Calculated properties

crystal, system, method, remark, result
amorphous InGaZnO_x (In/Ga/Zn molar ratio 2/1/3), "O atom (bonded to 1 In, 1 Ga and 2 Zn; 2.91 Å from the defect) at an O vacancy (charge 0; the missing O was bonded to 3 In and 1 Zn; nearest metals In at 1.9 Å, Zn at 2.3 Å, In at 2.4 Å, In at 2.5 Å and Zn at 2.8 Å)", r²SCAN, such values missed their lab check; a learned potential made the glass; it may ionize in a larger cell, electric quadrupole coupling constant C_Q of the O-17 nucleus -2.28 MHz; quadrupolar asymmetry parameter η_Q 0.55
amorphous InGaZnO_x (In/Ga/Zn molar ratio 1/4/1), "O atom (bonded to 2 In, 1 Ga and 1 Zn at 1.96 to 2.17 Å), defect-free, quenched sample 4", r²SCAN with semicore states, such values missed their lab check; a learned potential made the glass, electric quadrupole coupling constant C_Q of the O-17 nucleus -1.27 MHz
non-crystalline In-Ga oxide of metal composition In:Ga = 1:1, "O atom (bonded to 2 In and 2 Ga; 3.08 Å from the defect) at interstitial H (charge -1; as a hydroxyl; nearest metals Ga at 2.3 Å, Ga at 2.6 Å, In at 2.6 Å, In at 2.9 Å and Ga at 3.1 Å)", LAK on r²SCAN geometries, "such values missed their lab check; a learned potential made the glass; metals trap two of the electrons, and in HSE06 such forms are almost never as stable as charge +1; includes a lasting rearrangement of the glass", electric quadrupole coupling constant C_Q of the O-17 nucleus -3.68 MHz
amorphous InGaZnO_x (In/Ga/Zn molar ratio 1/3/6), "O atom (bonded to 1 In and 2 Ga; 3.42 Å from the defect) at an O vacancy (charge +2; the missing O was bonded to 1 In, 1 Ga and 2 Zn; nearest metals Ga at 2.2 Å, Zn at 2.2 Å, Zn at 2.3 Å, In at 2.5 Å and Zn at 2.9 Å)", HSE06 on r²SCAN geometries, such values missed their lab check; a learned potential made the glass, electric quadrupole coupling constant C_Q of the O-17 nucleus 4.62 MHz
non-crystalline In-Ga oxide of metal composition In:Ga = 1:5, "O atom (bonded to 3 Ga; 2.72 Å from the defect) at an O vacancy (charge 0; the missing O was bonded to 4 Ga; nearest metals Ga at 1.9 Å, Ga at 1.9 Å, Ga at 2.4 Å, Ga at 2.8 Å and Ga at 3.1 Å)", LAK on r²SCAN geometries, such values missed their lab check; a learned potential made the glass; includes a lasting rearrangement of the glass, electric quadrupole coupling constant C_Q of the O-17 nucleus 6.53 MHz
non-crystalline Ga-Zn oxide of metal composition Ga:Zn = 2:1, "O atom (bonded to 2 Ga and 1 Zn; 2.38 Å from the defect) at interstitial H (charge -1; as a hydroxyl; nearest metals Ga at 2.4 Å, Ga at 2.6 Å, Ga at 2.8 Å, Ga at 2.9 Å and Ga at 3.1 Å)", LAK on r²SCAN geometries, such values missed their lab check; a learned potential made the glass; metals trap two of the electrons, electric quadrupole coupling constant C_Q of the O-17 nucleus 4.56 MHz
amorphous In-Ga-Zn oxide (In:Ga:Zn = 1:1:4), "O atom (neighbours Zn at 1.99 Å (which has 4 O), Zn at 2.07 Å (3 O), In at 2.11 Å (5 O), In at 2.22 Å (6 O); 3.22 Å from the defect) at an O vacancy (charge 0; the missing O was bonded to 4 Zn; nearest metals Zn at 1.6 Å, Zn at 1.7 Å, Zn at 1.8 Å, Zn at 1.8 Å and Ga at 3.5 Å)", HSE06 on r²SCAN geometries, "such values missed their lab check; a learned potential made the glass; the sign means little, as η is near 1", electric quadrupole coupling constant C_Q of the O-17 nucleus -1.68 MHz; quadrupolar asymmetry parameter η_Q 0.92
amorphous InGaZnO_x (In/Ga/Zn molar ratio 3/2/1), "O atom (bonded to 2 In and 2 Ga; 3.08 Å from the defect) at an O vacancy holding one H (charge +1; as H on metal; the missing O was bonded to 1 In, 1 Ga and 1 Zn; nearest metals Ga at 1.8 Å, Zn at 1.9 Å, In at 2.3 Å, Ga at 3.2 Å and Ga at 3.5 Å)", HSE06 on r²SCAN geometries, such values missed their lab check; a learned potential made the glass, electric quadrupole coupling constant C_Q of the O-17 nucleus 2.69 MHz
amorphous InGaZnO_x (In/Ga/Zn molar ratio 2/3/1), "O atom (bonded to 1 In, 1 Ga and 1 Zn at 1.89 to 2.09 Å), defect-free, quenched sample 7", LAK on r²SCAN geometries, such values missed their lab check; a learned potential made the glass, electric quadrupole coupling constant C_Q of the O-17 nucleus -3.66 MHz
amorphous InGaZnO_x (In/Ga/Zn molar ratio 2/1/2), "O atom (bonded to 3 In and 1 Zn; 2.47 Å from the defect) at interstitial H (charge -1; as a hydroxyl; nearest metals In at 2.6 Å, In at 2.6 Å, Zn at 2.8 Å, In at 2.9 Å and Zn at 3.1 Å)", r²SCAN, "such values missed their lab check; a learned potential made the glass; it may ionize in a larger cell; metals trap two of the electrons, and in HSE06 such forms are almost never as stable as charge +1", electric quadrupole coupling constant C_Q of the O-17 nucleus 2.60 MHz; quadrupolar asymmetry parameter η_Q 0.43
amorphous InGaZnO_x (In/Ga/Zn molar ratio 1/2/1), "O atom (bonded to 3 Ga; 2.62 Å from the defect) at an O vacancy holding one H (charge -1; as H on metal; the missing O was bonded to 1 In, 1 Ga and 1 Zn; nearest metals Ga at 1.6 Å, Zn at 1.7 Å, In at 2.5 Å, Zn at 3.2 Å and Ga at 3.2 Å)", HSE06 on r²SCAN geometries, "such values missed their lab check; a learned potential made the glass; metals trap two of the electrons, and in HSE06 such forms are almost never as stable as charge +1", electric quadrupole coupling constant C_Q of the O-17 nucleus 5.16 MHz
amorphous In-Zn oxide (In:Zn = 5:1), "O atom (bonded to 4 In at 2.05 to 2.47 Å) (the higher in coupling of 2 such), defect-free, quenched sample 7", r²SCAN with semicore states, such values missed their lab check; a learned potential made the glass, electric quadrupole coupling constant C_Q of the O-17 nucleus -3.27 MHz
non-crystalline In-Ga oxide of metal composition In:Ga = 1:2, "O atom (bonded to 3 Ga; 3.43 Å from the defect) at an O vacancy holding one H (charge +1; as H on metal; the missing O was bonded to 3 Ga; nearest metals Ga at 1.6 Å, Ga at 2.8 Å, Ga at 2.9 Å, In at 3.1 Å and Ga at 3.5 Å)", LAK on r²SCAN geometries, such values missed their lab check; a learned potential made the glass, electric quadrupole coupling constant C_Q of the O-17 nucleus 5.03 MHz
amorphous In-Ga-Zn oxide (In:Ga:Zn = 3:1:1), "O atom (bonded to 2 In, 1 Ga and 1 Zn; 2.55 Å from the defect) at an O vacancy with one H 2.9 Å away (charge -1; as H on metal; the missing O was bonded to 2 In, 1 Ga and 1 Zn; the metals nearest to the vacant site are Ga at 1.4 Å, In at 2.0 Å, In at 2.2 Å, Zn at 2.4 Å and Ga at 3.2 Å)", r²SCAN, "such values missed their lab check; a learned potential made the glass; the structure isn't a minimum in HSE06; it may ionize in a larger cell; metals trap two of the electrons, and in HSE06 such forms are almost never as stable as charge +1", electric quadrupole coupling constant C_Q of the O-17 nucleus 2.45 MHz; quadrupolar asymmetry parameter η_Q 0.86
"InGaZnO4 (amorphous, quench rate = 3 K/ps)", "O atom (bonded to 1 In, 1 Ga and 2 Zn; 2.79 Å from the defect) at an O vacancy holding one H (charge -1; as H on metal; the missing O was bonded to 2 Ga and 2 Zn; nearest metals Ga at 1.6 Å, Zn at 1.7 Å, Zn at 2.0 Å, Ga at 2.5 Å and Zn at 3.4 Å)", HSE06 on r²SCAN geometries, "such values missed their lab check; a learned potential made the glass; it may ionize in a larger cell; metals trap two of the electrons, and in HSE06 such forms are almost never as stable as charge +1; the sign means little, as η is near 1", electric quadrupole coupling constant C_Q of the O-17 nucleus 2.68 MHz
non-crystalline Ga-Zn oxide of metal composition Ga:Zn = 1:5, "O atom (bonded to 5 Zn; to 4 Zn without the defect; 4.00 Å from the defect) at an O vacancy holding one H (charge -1; as H on metal; the missing O was bonded to 4 Zn; nearest metals Zn at 1.9 Å, Zn at 2.0 Å, Zn at 2.1 Å, Zn at 2.2 Å and Zn at 3.4 Å)", HSE06 on r²SCAN geometries, "such values missed their lab check; a learned potential made the glass; it may ionize in a larger cell; metals trap two of the electrons, and in HSE06 such forms are almost never as stable as charge +1", electric quadrupole coupling constant C_Q of the O-17 nucleus -3.23 MHz